Relaxed structures from a DFT study of Br at the coincidence interface of Cu(111) with bcc Ta(110)

They can include metastable forms and reference structures, such as a clean host or a free molecule. Learned potentials proposed many of the starting structures, and made any amorphous part.

A periodic cell (BrCu97Ta40), relaxed in r2SCAN with the first 24 atoms held:
138
Lattice="7.5846 4.379 0 -2.5282 8.7579 0 0.9129 1.7468 23.9855" pbc="T T T"
Ta 0.338 3.872 20.048
Ta 3.619 4.77 20.002
Ta 6.896 5.652 20.015
Ta 4.634 7.392 20.05
Ta -0.975 8.268 20.037
Ta 0.043 10.903 19.997
Ta 3.338 11.817 20.033
Ta 1.357 6.507 20.109
Ta 2.33 9.189 20.098
Ta 5.619 10.016 20.083
Cu 1.108 2.26 22.237
Cu 2.27 4.449 22.222
Cu 5.094 4.63 22.236
Cu 1.385 11.192 22.22
Cu 3.554 6.615 22.31
Cu 6.22 6.824 22.319
Cu 0.084 9.008 22.298
Cu 5.026 13.202 22.303
Cu 4.904 8.844 22.408
Cu 3.815 10.988 22.425
Cu 6.289 11.154 22.401
Cu 7.389 9.021 22.455
Cu 1.112 6.769 22.619
Cu 2.482 8.844 22.604
Cu 2.826 2.087 0.327
Cu 0.267 2.042 0.402
Cu 4.082 4.244 0.391
Cu 6.607 4.234 0.38
Cu -0.955 8.669 0.364
Cu 2.823 10.809 0.406
Cu 5.368 10.834 0.446
Cu 1.539 4.206 0.491
Cu 2.82 6.375 0.544
Cu 5.328 6.416 0.495
Cu 1.547 8.645 0.501
Cu 4.091 8.593 0.504
Cu -1.015 4.239 0.586
Cu 0.261 6.459 0.6
Cu 1.588 1.338 2.446
Cu 0.297 3.496 2.538
Cu 2.853 3.513 2.478
Cu 5.377 3.512 2.459
Cu 4.096 5.679 2.538
Cu 6.639 5.693 2.483
Cu 1.566 10.094 2.494
Cu 4.083 10.067 2.504
Cu 5.373 12.279 2.467
Cu -0.998 5.694 2.598
Cu 1.545 5.679 2.576
Cu 0.28 7.909 2.564
Cu 2.801 7.87 2.55
Cu 5.329 7.865 2.578
Cu 0.344 0.586 4.519
Cu 1.615 2.791 4.524
Cu 4.128 2.782 4.537
Cu 5.383 4.963 4.536
Cu 4.117 11.504 4.517
Cu 0.287 4.953 4.624
Cu 2.836 4.966 4.585
Cu -0.973 7.143 4.625
Cu 1.541 7.138 4.628
Cu 4.057 7.146 4.601
Cu 6.629 7.149 4.573
Cu 2.822 9.322 4.584
Cu 5.331 9.32 4.636
Cu 0.317 9.352 4.58
Cu 0.404 2.078 6.508
Cu 4.139 12.914 6.495
Cu 2.885 2.045 6.609
Cu 1.583 4.246 6.637
Cu 4.116 4.238 6.592
Cu 5.316 6.452 6.561
Cu 2.861 10.759 6.595
Cu 0.306 6.402 6.713
Cu 2.817 6.412 6.701
Cu -0.92 8.586 6.656
Cu 1.583 8.579 6.675
Cu 4.08 8.586 6.728
Cu 6.62 8.616 6.682
Cu 5.363 10.768 6.7
Cu 2.862 3.554 8.649
Br 6.716 5.69 8.579
Cu 2.839 12.149 8.581
Cu 0.396 3.594 8.729
Cu 4.054 5.72 8.738
Cu 1.614 10.004 8.68
Cu -0.835 10.103 8.677
Cu -0.916 5.68 8.812
Cu 1.592 5.708 8.829
Cu 0.331 7.865 8.782
Cu 5.358 7.973 8.822
Cu 4.085 10.032 8.822
Cu 5.41 12.145 8.768
Cu 2.848 7.847 8.883
Cu 1.585 11.551 10.571
Cu 5.468 4.836 10.663
Cu 1.712 2.849 10.822
Cu 0.248 9.433 10.753
Cu 0.363 4.861 10.913
Cu 3.047 5.061 10.925
Cu 6.787 7.049 10.854
Cu -0.971 7.214 10.887
Cu 3.994 11.393 10.908
Cu 5.4 13.644 10.899
Cu 1.479 7.05 10.991
Cu 4.309 7.229 11.004
Cu 2.666 9.236 10.998
Cu 5.474 9.401 10.963
Ta 0.956 1.745 13.136
Ta 5.199 5.268 13.117
Ta 1.713 11.331 13.093
Ta 1.931 4.363 13.176
Ta -0.327 6.1 13.196
Ta 2.936 6.982 13.222
Ta 6.233 7.887 13.183
Ta 0.706 8.697 13.171
Ta 3.998 9.6 13.209
Ta 4.997 12.234 13.167
Ta 3.6 4.779 15.432
Ta 6.884 5.672 15.411
Ta -0.956 8.285 15.449
Ta 0.069 10.908 15.411
Ta 3.343 11.799 15.424
Ta 0.313 3.914 15.457
Ta 1.321 6.538 15.494
Ta 4.601 7.413 15.481
Ta 2.336 9.169 15.481
Ta 5.615 10.043 15.485
Ta 0.953 1.712 17.726
Ta 1.961 4.345 17.745
Ta 5.243 5.219 17.727
Ta 1.702 11.346 17.726
Ta -0.316 6.085 17.806
Ta 2.963 6.978 17.798
Ta 6.256 7.84 17.773
Ta 0.695 8.716 17.78
Ta 3.977 9.605 17.799
Ta 4.993 12.226 17.752

A slab (BrCu98Ta40), relaxed in r2SCAN with the first 24 atoms held:
139
Lattice="7.5846 4.379 0 -2.5282 8.7579 0 0 0 34.55" pbc="T T F"
Ta 2.571 2.145 13.294
Ta 0.338 3.872 13.345
Ta 3.619 4.77 13.299
Ta 6.896 5.652 13.312
Ta 4.634 7.392 13.348
Ta -0.975 8.268 13.334
Ta 3.338 11.817 13.331
Ta 1.357 6.507 13.406
Ta 2.33 9.189 13.396
Ta 5.619 10.016 13.38
Cu 1.108 2.26 15.534
Cu 3.913 2.434 15.518
Cu 2.27 4.449 15.52
Cu 5.094 4.63 15.534
Cu 7.554 4.444 15.601
Cu 3.554 6.615 15.607
Cu 6.22 6.824 15.617
Cu 0.084 9.008 15.596
Cu -1.296 6.775 15.698
Cu 4.904 8.844 15.705
Cu 3.815 10.988 15.722
Cu -0.196 4.642 15.753
Cu 1.112 6.769 15.916
Cu 2.482 8.844 15.901
Br 6.89 5.647 4.486
Ta 1.057 1.741 6.453
Ta 4.214 2.552 6.511
Ta 1.982 4.362 6.512
Ta 5.14 5.174 6.454
Ta -0.339 6.078 6.497
Ta 2.969 6.974 6.525
Ta 6.245 7.862 6.473
Ta 0.698 8.697 6.523
Ta 4.009 9.593 6.498
Ta 5.011 12.189 6.471
Ta 2.609 2.143 8.747
Ta 0.31 3.897 8.707
Ta 3.587 4.772 8.748
Ta 6.891 5.648 8.664
Ta 1.316 6.522 8.748
Ta 4.621 7.401 8.723
Ta -0.952 8.27 8.721
Ta 2.353 9.149 8.746
Ta 5.627 10.025 8.738
Ta 3.359 11.777 8.704
Ta 0.953 1.702 11.025
Ta 4.241 2.579 11.033
Ta 1.954 4.34 11.036
Ta 5.244 5.215 11.027
Ta 5 12.216 11.045
Ta -0.316 6.075 11.098
Ta 2.971 6.975 11.075
Ta 6.255 7.835 11.055
Ta 0.697 8.7 11.073
Ta 3.987 9.597 11.091
Cu 3.726 3.844 17.624
Cu -0.077 1.615 17.683
Cu 2.477 1.67 17.66
Cu 1.169 3.799 17.704
Cu 6.256 3.813 17.702
Cu 4.982 6.001 17.691
Cu -1.31 8.219 17.736
Cu 2.443 5.965 17.79
Cu 3.728 8.139 17.84
Cu 6.231 8.173 17.793
Cu 2.457 10.407 17.786
Cu 5.001 10.359 17.796
Cu -0.106 5.995 17.875
Cu 1.171 8.217 17.881
Cu 1.206 0.915 19.778
Cu -0.06 3.08 19.808
Cu 2.473 3.102 19.762
Cu 4.987 3.107 19.794
Cu 3.735 5.273 19.797
Cu 6.261 5.281 19.782
Cu 1.183 9.68 19.844
Cu 3.709 9.65 19.847
Cu 4.983 11.851 19.805
Cu -1.353 5.256 19.877
Cu 1.191 5.26 19.851
Cu 2.446 7.449 19.873
Cu 4.988 7.444 19.851
Cu -0.092 7.467 19.877
Cu 1.206 2.369 21.861
Cu 3.725 2.378 21.875
Cu -0.074 4.544 21.906
Cu 2.466 4.552 21.878
Cu 4.995 4.56 21.869
Cu 7.521 4.559 21.862
Cu -1.351 6.739 21.908
Cu 1.182 6.734 21.917
Cu 3.72 6.733 21.903
Cu 6.258 6.739 21.886
Cu -0.077 8.939 21.895
Cu 2.446 8.931 21.907
Cu 4.972 8.922 21.912
Cu 3.718 11.126 21.881
Cu -0.063 1.63 23.94
Cu 2.461 1.635 23.947
Cu 1.198 3.817 23.95
Cu 3.727 3.823 23.946
Cu 6.254 3.822 23.941
Cu -0.08 6.004 23.968
Cu 2.455 6.003 23.961
Cu 4.989 6.006 23.953
Cu -1.338 8.199 23.954
Cu 1.186 8.196 23.966
Cu 3.713 8.192 23.966
Cu 6.246 8.193 23.962
Cu 2.455 10.39 23.953
Cu 4.976 10.385 23.963
Cu 1.194 0.904 26.008
Cu -0.071 3.091 26.01
Cu 2.459 3.094 26.008
Cu 4.986 3.094 26.007
Cu -1.342 5.279 26.021
Cu 1.189 5.279 26.017
Cu 3.721 5.282 26.013
Cu 6.252 5.282 26.005
Cu -0.077 7.47 26.021
Cu 2.45 7.468 26.021
Cu 4.981 7.469 26.018
Cu 1.19 9.662 26.014
Cu 3.714 9.659 26.018
Cu 4.982 11.85 26.012
Cu 1.192 2.366 28.05
Cu 4.984 4.556 28.05
Cu 3.72 2.366 28.052
Cu -0.075 4.553 28.058
Cu 2.455 4.554 28.054
Cu 7.512 4.556 28.05
Cu -1.34 6.744 28.06
Cu 1.187 6.743 28.062
Cu 3.717 6.743 28.059
Cu 6.247 6.744 28.052
Cu -0.074 8.934 28.057
Cu 2.452 8.933 28.06
Cu 4.98 8.932 28.061
Cu 3.718 11.124 28.055

A slab (BrCu98Ta40), relaxed in r2SCAN with the first 24 atoms held:
139
Lattice="7.5846 4.379 0 -2.5282 8.7579 0 0 0 34.55" pbc="T T F"
Ta 2.571 2.145 13.294
Ta 0.338 3.872 13.345
Ta 3.619 4.77 13.299
Ta 6.896 5.652 13.312
Ta 4.634 7.392 13.348
Ta -0.975 8.268 13.334
Ta 3.338 11.817 13.331
Ta 1.357 6.507 13.406
Ta 2.33 9.189 13.396
Ta 5.619 10.016 13.38
Cu 1.108 2.26 15.534
Cu 3.913 2.434 15.518
Cu 2.27 4.449 15.52
Cu 5.094 4.63 15.534
Cu 7.554 4.444 15.601
Cu 3.554 6.615 15.607
Cu 6.22 6.824 15.617
Cu 0.084 9.008 15.596
Cu -1.296 6.775 15.698
Cu 4.904 8.844 15.705
Cu 3.815 10.988 15.722
Cu -0.196 4.642 15.753
Cu 1.112 6.769 15.916
Cu 2.482 8.844 15.901
Ta 0.951 1.711 6.494
Ta 4.236 2.575 6.497
Ta 1.959 4.341 6.499
Ta 5.245 5.205 6.495
Ta -0.32 6.085 6.51
Ta 2.973 6.965 6.509
Ta 6.254 7.837 6.503
Ta 0.695 8.708 6.507
Ta 3.989 9.588 6.51
Ta 5 12.216 6.502
Ta 2.593 2.143 8.711
Ta 0.313 3.9 8.725
Ta 3.602 4.773 8.713
Ta 6.891 5.648 8.712
Ta 1.326 6.525 8.744
Ta 4.612 7.402 8.734
Ta -0.944 8.272 8.732
Ta 2.342 9.149 8.742
Ta 5.627 10.026 8.744
Ta 3.355 11.775 8.722
Ta 0.956 1.706 11.03
Ta 4.232 2.578 11.037
Ta 1.962 4.342 11.04
Ta 5.241 5.212 11.034
Ta -0.311 6.076 11.094
Ta 2.966 6.973 11.076
Ta 6.252 7.835 11.064
Ta 0.702 8.704 11.075
Ta 3.981 9.597 11.086
Ta 5.002 12.216 11.054
Cu 3.725 3.845 17.623
Cu -0.076 1.616 17.684
Cu 2.477 1.67 17.66
Cu 1.169 3.801 17.704
Cu 6.257 3.813 17.701
Cu 4.982 6.002 17.69
Cu -1.31 8.219 17.736
Cu 2.442 5.965 17.79
Cu 3.729 8.139 17.839
Cu 6.231 8.174 17.794
Cu 2.457 10.407 17.787
Cu 5 10.359 17.797
Cu -0.107 5.996 17.875
Cu 1.17 8.218 17.88
Cu 1.206 0.915 19.779
Cu -0.061 3.081 19.808
Cu 2.471 3.103 19.763
Cu 4.986 3.109 19.792
Cu 3.734 5.275 19.797
Cu 6.262 5.281 19.78
Cu 1.182 9.681 19.845
Cu 3.708 9.65 19.847
Cu 4.984 11.852 19.808
Cu -1.354 5.259 19.878
Cu 1.19 5.263 19.854
Cu 4.989 7.445 19.852
Cu -0.093 7.469 19.877
Cu 2.446 7.45 19.872
Cu 1.202 2.368 21.866
Cu 3.723 2.38 21.873
Cu -0.075 4.544 21.906
Cu 2.465 4.553 21.877
Cu 4.994 4.561 21.867
Cu 7.52 4.561 21.862
Cu -1.348 6.739 21.913
Cu 1.182 6.739 21.922
Cu 3.718 6.736 21.903
Cu 6.258 6.738 21.885
Cu -0.078 8.94 21.898
Cu 2.446 8.932 21.907
Cu 4.972 8.923 21.913
Cu 3.716 11.127 21.878
Cu 2.46 1.641 23.946
Cu 1.2 3.818 23.949
Cu 3.725 3.825 23.947
Cu 6.247 3.824 23.94
Cu -0.073 1.628 23.951
Cu -0.071 6 23.974
Cu 2.456 6.003 23.96
Cu 4.984 6.005 23.953
Cu -1.341 8.203 23.953
Cu 1.185 8.209 23.976
Cu 3.71 8.194 23.966
Cu 6.245 8.193 23.96
Cu 2.451 10.397 23.953
Cu 4.973 10.389 23.957
Cu 1.195 0.909 25.997
Cu -0.069 3.097 25.998
Cu 2.466 3.101 26.027
Cu 4.977 3.1 26.026
Cu -1.347 5.282 26.007
Cu 1.204 5.272 26.04
Cu 3.719 5.275 26.032
Cu 6.232 5.275 26.03
Cu -0.082 7.47 26.007
Cu 2.446 7.465 26.011
Cu 4.979 7.468 26.01
Cu 1.187 9.684 26.038
Cu 3.709 9.661 26.008
Cu 4.977 11.855 26.003
Cu 1.16 2.352 28.026
Cu -0.098 4.56 28.046
Cu 7.526 4.551 28.042
Cu 3.715 6.779 28.035
Cu 6.248 6.763 28.044
Cu -0.086 8.921 28.047
Cu 3.747 11.106 28.03
Cu 3.717 2.318 28.104
Cu 2.407 4.583 28.103
Cu 5.026 4.581 28.101
Cu -1.338 6.744 28.053
Cu 1.174 6.761 28.052
Cu 2.457 8.924 28.052
Cu 4.982 8.936 28.055
Br 3.711 3.829 30.097

A slab (BrCu97Ta40), relaxed in r2SCAN with the first 24 atoms held:
138
Lattice="7.5846 4.379 0 -2.5282 8.7579 0 0 0 34.55" pbc="T T F"
Ta 2.571 2.145 13.294
Ta 0.338 3.872 13.345
Ta 3.619 4.77 13.299
Ta 6.896 5.652 13.312
Ta 4.634 7.392 13.348
Ta -0.975 8.268 13.334
Ta 3.338 11.817 13.331
Ta 1.357 6.507 13.406
Ta 2.33 9.189 13.396
Ta 5.619 10.016 13.38
Cu 1.108 2.26 15.534
Cu 3.913 2.434 15.518
Cu 2.27 4.449 15.52
Cu 5.094 4.63 15.534
Cu 7.554 4.444 15.601
Cu 3.554 6.615 15.607
Cu 6.22 6.824 15.617
Cu 0.084 9.008 15.596
Cu -1.296 6.775 15.698
Cu 4.904 8.844 15.705
Cu 3.815 10.988 15.722
Cu -0.196 4.642 15.753
Cu 1.112 6.769 15.916
Cu 2.482 8.844 15.901
Br 2.345 9.139 4.499
Ta 0.948 1.718 6.511
Ta 4.225 2.603 6.469
Ta 1.98 4.344 6.487
Ta 5.226 5.199 6.484
Ta -0.339 6.06 6.524
Ta 2.984 6.936 6.477
Ta 6.258 7.825 6.519
Ta 0.59 8.675 6.465
Ta 4.092 9.618 6.469
Ta 5.023 12.236 6.516
Ta 2.603 2.143 8.702
Ta 0.323 3.899 8.731
Ta 3.603 4.771 8.709
Ta 6.881 5.645 8.717
Ta 1.33 6.525 8.727
Ta 4.603 7.398 8.724
Ta 2.342 9.147 8.695
Ta 3.352 11.772 8.705
Ta -0.958 8.27 8.766
Ta 5.641 10.024 8.778
Ta 0.96 1.709 11.028
Ta 4.234 2.577 11.029
Ta 1.967 4.341 11.045
Ta 5.236 5.211 11.038
Ta -0.303 6.078 11.09
Ta 2.964 6.973 11.068
Ta 6.248 7.832 11.062
Ta 0.704 8.707 11.068
Ta 3.979 9.592 11.08
Ta 4.993 12.214 11.051
Cu 3.726 3.844 17.625
Cu -0.077 1.615 17.683
Cu 2.477 1.67 17.659
Cu 1.169 3.799 17.703
Cu 6.255 3.814 17.702
Cu 4.982 6.002 17.689
Cu -1.311 8.219 17.736
Cu 2.443 5.966 17.79
Cu 3.728 8.141 17.841
Cu 6.231 8.174 17.792
Cu 2.456 10.407 17.787
Cu 5 10.359 17.795
Cu -0.106 5.995 17.876
Cu 1.171 8.217 17.881
Cu 1.205 0.914 19.777
Cu -0.061 3.08 19.806
Cu 2.474 3.103 19.762
Cu 4.987 3.108 19.797
Cu 1.192 5.26 19.849
Cu 3.737 5.275 19.796
Cu 6.261 5.281 19.782
Cu 4.988 7.446 19.85
Cu 1.181 9.681 19.845
Cu 3.707 9.652 19.849
Cu 4.982 11.851 19.807
Cu -1.355 5.257 19.876
Cu -0.093 7.467 19.877
Cu 2.446 7.451 19.874
Cu 1.207 2.368 21.859
Cu 3.726 2.376 21.878
Cu -0.073 4.543 21.901
Cu 2.469 4.552 21.875
Cu 4.997 4.56 21.872
Cu 7.519 4.558 21.863
Cu -1.353 6.736 21.91
Cu 1.182 6.733 21.916
Cu 3.721 6.736 21.901
Cu 6.259 6.74 21.881
Cu -0.08 8.937 21.896
Cu 2.444 8.932 21.909
Cu 4.971 8.924 21.914
Cu 3.717 11.127 21.889
Cu -0.065 1.63 23.934
Cu 2.459 1.631 23.945
Cu 1.202 3.817 23.941
Cu 3.732 3.82 23.945
Cu 6.253 3.82 23.951
Cu -0.081 6.001 23.963
Cu 2.458 6.005 23.956
Cu 4.991 6.01 23.95
Cu -1.346 8.194 23.954
Cu 1.182 8.196 23.964
Cu 3.711 8.2 23.967
Cu 6.247 8.196 23.958
Cu 2.456 10.391 23.963
Cu 4.971 10.386 23.975
Cu 1.193 0.9 25.995
Cu -0.068 3.093 25.997
Cu 2.461 3.095 25.997
Cu 5.004 3.086 26.041
Cu -1.352 5.284 26.019
Cu 1.19 5.282 26.006
Cu 3.72 5.279 26.001
Cu 6.252 5.276 26.003
Cu -0.082 7.472 26.008
Cu 2.453 7.469 26.011
Cu 4.978 7.473 26.005
Cu 1.199 9.666 26.013
Cu 4.959 11.84 26.049
Cu 3.713 9.684 26.056
Cu 1.189 2.375 28.046
Cu 3.698 2.364 28.019
Cu -0.075 4.554 28.049
Cu 2.457 4.553 28.045
Cu 4.973 4.578 28.017
Cu 7.524 4.579 28.018
Cu -1.317 6.744 28.027
Cu 6.25 6.741 28.049
Cu 2.436 8.912 28.03
Cu 4.993 8.911 28.029
Cu 1.191 6.735 28.059
Cu 3.713 6.749 28.056
Cu -0.077 8.933 28.052

A slab (BrCu98Ta40), relaxed in r2SCAN with the first 24 atoms held:
139
Lattice="7.5846 4.379 0 -2.5282 8.7579 0 0 0 34.55" pbc="T T F"
Ta 2.571 2.145 13.294
Ta 0.338 3.872 13.345
Ta 3.619 4.77 13.299
Ta 6.896 5.652 13.312
Ta 4.634 7.392 13.348
Ta -0.975 8.268 13.334
Ta 3.338 11.817 13.331
Ta 1.357 6.507 13.406
Ta 2.33 9.189 13.396
Ta 5.619 10.016 13.38
Cu 1.108 2.26 15.534
Cu 3.913 2.434 15.518
Cu 2.27 4.449 15.52
Cu 5.094 4.63 15.534
Cu 7.554 4.444 15.601
Cu 3.554 6.615 15.607
Cu 6.22 6.824 15.617
Cu 0.084 9.008 15.596
Cu -1.296 6.775 15.698
Cu 4.904 8.844 15.705
Cu 3.815 10.988 15.722
Cu -0.196 4.642 15.753
Cu 1.112 6.769 15.916
Cu 2.482 8.844 15.901
Ta 0.952 1.709 6.494
Ta 4.237 2.573 6.498
Ta 1.96 4.339 6.499
Ta 5.246 5.203 6.495
Ta -0.319 6.083 6.509
Ta 2.973 6.963 6.509
Ta 6.255 7.835 6.502
Ta 0.695 8.706 6.507
Ta 3.99 9.586 6.511
Ta 5.001 12.214 6.502
Ta 2.593 2.142 8.711
Ta 0.313 3.898 8.725
Ta 3.603 4.772 8.712
Ta 6.891 5.647 8.711
Ta 1.327 6.523 8.744
Ta 4.613 7.4 8.733
Ta -0.943 8.271 8.731
Ta 2.343 9.147 8.742
Ta 5.628 10.024 8.745
Ta 3.356 11.774 8.721
Ta 0.956 1.705 11.03
Ta 4.231 2.578 11.037
Ta 1.962 4.341 11.04
Ta 5.241 5.211 11.033
Ta -0.311 6.075 11.094
Ta 2.967 6.972 11.076
Ta 6.252 7.834 11.064
Ta 0.702 8.703 11.075
Ta 3.982 9.597 11.087
Ta 5.003 12.216 11.054
Cu 3.727 3.845 17.623
Cu -0.077 1.616 17.684
Cu 2.476 1.671 17.66
Cu 1.168 3.799 17.705
Cu 6.255 3.814 17.702
Cu 4.982 6.002 17.691
Cu -1.31 8.219 17.737
Cu 2.443 5.966 17.79
Cu 3.729 8.14 17.841
Cu 6.231 8.173 17.793
Cu 2.457 10.408 17.786
Cu 5.001 10.358 17.796
Cu -0.106 5.996 17.875
Cu 1.171 8.217 17.881
Cu 1.205 0.915 19.779
Cu -0.06 3.081 19.811
Cu 2.473 3.104 19.762
Cu 4.987 3.108 19.796
Cu 3.735 5.274 19.796
Cu 6.261 5.282 19.78
Cu 1.182 9.681 19.843
Cu 3.709 9.651 19.847
Cu 4.983 11.851 19.804
Cu -1.352 5.257 19.876
Cu 1.191 5.261 19.851
Cu 4.989 7.445 19.853
Cu -0.093 7.468 19.879
Cu 2.446 7.45 19.872
Cu 1.207 2.37 21.862
Cu 3.724 2.378 21.875
Cu -0.072 4.546 21.911
Cu 2.466 4.556 21.879
Cu 4.996 4.561 21.867
Cu 7.52 4.557 21.863
Cu -1.354 6.738 21.908
Cu 1.183 6.736 21.918
Cu 3.72 6.734 21.9
Cu 6.26 6.738 21.887
Cu -0.079 8.94 21.898
Cu 2.445 8.933 21.907
Cu 4.973 8.923 21.911
Cu 3.717 11.127 21.883
Cu -0.056 1.627 23.94
Cu 3.727 3.822 23.943
Cu 6.247 3.821 23.945
Cu 4.987 6.008 23.948
Cu 2.463 1.635 23.95
Cu 1.205 3.818 23.953
Cu -0.081 6.014 23.968
Cu 2.455 6.012 23.964
Cu -1.34 8.2 23.955
Cu 1.185 8.201 23.97
Cu 3.711 8.196 23.964
Cu 6.247 8.193 23.957
Cu 2.451 10.39 23.958
Cu 4.97 10.383 23.965
Cu 1.207 0.9 26.024
Cu -0.069 3.092 25.997
Cu 2.471 3.086 26.024
Cu 4.975 3.086 26.024
Cu -1.342 5.279 26.005
Cu 1.188 5.282 26.003
Cu 3.72 5.284 26
Cu 6.253 5.284 25.991
Cu -0.076 7.485 26.036
Cu 2.449 7.484 26.037
Cu 4.983 7.468 26.006
Cu 1.19 9.663 26.043
Cu 3.702 9.653 26.036
Cu 4.978 11.849 26
Cu 1.163 2.385 28.031
Cu -0.078 4.553 28.049
Cu 2.453 4.57 28.042
Cu 4.989 4.574 28.037
Cu 7.496 4.556 28.039
Cu -1.348 6.73 28.047
Cu 1.186 6.711 28.044
Cu 3.732 6.734 28.047
Cu 6.247 6.745 28.042
Cu 4.999 8.925 28.048
Cu 3.743 11.139 28.039
Cu 3.718 2.41 28.103
Cu -0.112 8.914 28.107
Cu 2.489 8.911 28.114
Br 1.189 9.673 30.113
